Li occupying an interstitial site at a (5,3)-type triple Shockley fault lying in the (0001) plane of silicon carbide (P63mc, #186) (4H stacking, Zhdanov indices ordered towards the Si face, total charge +1 e) was studied in r²SCAN (VASP), where its Bader charge of Li (on the lowest site near the fault's middle) equals 0.8 e and its shortest Li-C distance (on the lowest site near the fault's middle) equals 1.887 Å. polar orthorhombic Hf0.5Zr0.5O2 (space group 29) with cation-site Sr at 3.12% and compensating O vacancies on 1.56% of the O sublattice (+1% biaxially strained (001) film, disorder represented by a single Zr16Hf15SrO63 SQS, concerted polarization flip, polar and spacer layers exchanging roles) was studied in r²SCAN+rVV10 (remark: not checked against measurements), where its switching barrier equals 36.2 meV per formula unit, its energy of the reversed state relative to the start, with the dopants left in place equals 16.3 meV per formula unit and its spontaneous polarization (half the charge switched along c) equals 45.8 μC/cm². Within PBEsol on r²SCAN geometries, a Sc-for-Si substitution (ScSi) in nickel disilicide (Fm-3m, #225) (chemical potentials bounded by the elemental phases or spontaneous vacancy formation, competing compounds not considered) (remark: not checked against measurements) is found to have a solution energy (Ni-rich, Sc from bulk Sc) of -1.12 eV and a solution energy (Si-rich, Sc from bulk Sc) of -0.45 eV. Within PBE0-D3(BJ)//ωB97X-D3(BJ), the gas-phase electron-impact dissociative ionization e + MoCl5(NiPr2) → MoCl5⁺ + NiPr2 + 2e (remark: not checked against measurements) is found to have a thermochemical threshold energy at 0 K of 10.26 eV. Within HSE06-D3(BJ)//r²SCAN+rVV10, the etch step Br2(g) → Br (on a further Ge and a further Ge) + Br (on the site's own Ge), with the surface's Ge-Ge parted, and Ge-F formed (the first reaction of Br2 near the Ge-Ge back bond of (*Ge)2GeF2; once the site has reacted with 1 F2) on dimerized Ge(100)-(2×1) with one terminal Ge-F bond per dimer atom (supercell cross-section 1.28 nm²) (remark: not checked against measurements) is found to have an adsorption energy before reaction (negative if bound) of -0.29 eV and a reaction energy (from the separated reactants to the product) of -1.35 eV. A Ba-for-Hf substitution (BaHf) in HZO (P-1, #2) (alloy with ordered site occupancies) was studied in DD-RSH-CAM (remark: this charge state isn't settled), where its distance from the Ba atom to its nearest neighbour, O (charge +2) equals 2.37 Å, its displacement of the Ba atom from the lattice site (charge +2) equals 0.80 Å, its distance from the Ba atom to its nearest neighbour, O (charge +1) equals 2.38 Å, its displacement of the Ba atom from the lattice site (charge +1) equals 0.57 Å, its distance from the Ba atom to its nearest neighbour, O (charge 0) equals 2.37 Å and its displacement of the Ba atom from the lattice site (charge 0) equals 0.62 Å. interstitial H in amorphous In-Ga-Mg oxide (In:Ga:Mg = 1:1:1) (154-atom sample no. 6) was studied in HSE06 (relaxed in HSE06) + transition-state theory with r²SCAN prefactors (remark: a learned potential made the glass; the activation energy is too high, to judge by measurements on In-Ga-Zn oxides), where its log10 of the defect's diffusivity in cm²/s (charge +1, at 100 °C) equals -17.7, its log10 of the defect's diffusivity in cm²/s (charge +1, at 200 °C) equals -14.2, its log10 of the defect's diffusivity in cm²/s (charge +1, at 300 °C) equals -11.9 and its log10 of the defect's diffusivity in cm²/s (charge +1, at 400 °C) equals -10.4. Within r²SCAN molecular dynamics, one impact of a neutral 25 eV Ar atom on Si(111) bearing one H on each top Si atom, 7.8 per nm² of these then exchanged for Br (polar angle 0°, aim 0.1 Å from highest Si, trajectory clearing Br at 2.2 Å above the top by 0.10 Å and Si at the top by 0.10 Å, T_slab = 0 K, depth origin at the host's highest atom, positive downward) (remark: one trajectory, not a mean) is found to have a kinetic energy of the projectile (at 48.1 fs) of 4.70 eV. Within PBE0-D3(BJ)//ωB97X-D3(BJ), the vapor-phase conversion of SiH2I2 and AlI3 into SiHI3 and AlHI2 by exchange of ligands (remark: not checked against measurements; the saddle lies below the separated products) is found to have an activation enthalpy at 298 K (from separated reactants, singlet path) of 49.6 kJ/mol. Within PBEsol, polar orthorhombic (Pca21) HfO2 with Gd on 12.5% of the cation sites and compensating vacancies on 3.12% of the O sites ((001) film at -2% biaxial strain, one quasi-random Hf28Gd4O62 cell, uniform polarization reversal with oxygen crossing the cation planes, through Pbcm) (remark: not checked against measurements) is found to have a switching barrier of 180.5 meV per formula unit, an energy of the reversed state relative to the start, with the dopants left in place of 25.2 meV per formula unit and a spontaneous polarization (half the charge switched along c) of 70.4 μC/cm². Within ωB97M-V/SMD//B3LYP-D4, the aqueous cleavage of the Si-N bond of Si(SiH3)2(NH2)-NHSiH3 (a cluster model of silicon-rich nitride) by HF2⁻ (3 further explicit waters, etchant at 1 mol/L, associative path) (remark: this method missed its lab check) is found to have an electronic energy of the reactant complex relative to the separated reactants of -43.4 kJ/mol, an electronic energy of the first transition state relative to the separated reactants (Si-F forms) of -41.9 kJ/mol, an electronic energy of the first intermediate relative to the separated reactants (adduct) of -98.2 kJ/mol, an electronic energy of the second transition state relative to the separated reactants (Si-F forms) of -49.7 kJ/mol, an electronic energy of the second intermediate relative to the separated reactants (adduct) of -86.1 kJ/mol and an electronic energy of the third transition state relative to the separated reactants (H transfer) of -57.8 kJ/mol. a single Ag adatom on Cu(110) was studied in transition-state theory on RPBE with r²SCAN+rVV10's prefactor (remark: the same calculation in r2SCAN+rVV10 missed its lab check on barriers; the prefactor is assumed, and may be tenfold off), where its rate per path of exchange with a surface atom (25 °C) equals 350000 s⁻¹, its rate per path of exchange with a surface atom (100 °C) equals 7.7e+06 s⁻¹, its rate per path of exchange with a surface atom (250 °C) equals 2.6e+08 s⁻¹ and its rate per path of exchange with a surface atom (400 °C) equals 1.8e+09 s⁻¹. Ir(C2H4)2Cp adsorbed on Ir(111) precovered with 3.7 NH per nm² (cell cross-section 1.61 nm^2) was studied in rev-vdW-DF2 (remark: this method missed its lab check on clean surfaces; the layer has a lower arrangement that the search missed; the search may have missed a lower arrangement of the layer), where its formation energy (against Ir(C2H4)2Cp(g)) equals -0.94 eV. the gas-phase ligand exchange NiCl2 + Ga(CH3)3 → Ni(CH3)Cl + Ga(CH3)2Cl was studied in collision-limit rate theory on CCSD(T)//ωB97X-D3(BJ) (remark: not checked against measurements; no saddle was found, and the real rate may be far lower; the pair may be trapped as a complex), where its log10 of an upper bound on the rate constant in cm³ molecule⁻¹ s⁻¹ (100 °C, high-pressure limit) equals -9.9, its log10 of an upper bound on the rate constant in cm³ molecule⁻¹ s⁻¹ (200 °C, high-pressure limit) equals -9.7, its log10 of an upper bound on the rate constant in cm³ molecule⁻¹ s⁻¹ (300 °C, high-pressure limit) equals -9.6 and its log10 of an upper bound on the rate constant in cm³ molecule⁻¹ s⁻¹ (400 °C, high-pressure limit) equals -9.5. The Be–Ti complex (BeAl–TiAl) in wurtzite aluminum nitride (P63mc, #186) (ground-state configuration in each charge state) was studied in HSE06 (remark: not checked against measurements), where its relaxation volume (charge +1, Fermi level at the valence band top) equals 0.9 Å³, its relaxation volume (charge +1, Fermi level at the conduction band bottom) equals 7.9 Å³, its slope of the formation energy with tensile biaxial strain in the (001) plane (charge +1, Fermi level at the valence band top) equals 81 meV/%, its slope of the formation energy with tensile strain under uniaxial stress along [100] (charge +1, Fermi level at the valence band top, minimum over orientations) equals 28 meV/% and its slope of the formation energy with tensile strain under uniaxial stress along [100] (charge +1, Fermi level at the valence band top, maximum over orientations) equals 30 meV/%. Within r²SCAN+rVV10, the band of the O-H stretch of hydrogen-bonded OH bonded to Ga (one mode per cell) at the reacting site after the step O-H* + Si(OEt)4 → O-Si(OEt)3* + EtOH on amorphous InGaZnO4 with a surface OH density of 6.9 nm⁻² (supercell cross-section 1.2 nm²) (remark: not checked against measurements; one small patch, and a learned potential made the glass; the product may have lower forms) is found to have an infrared intensity (per cell, field normal to the surface) of 42 km/mol.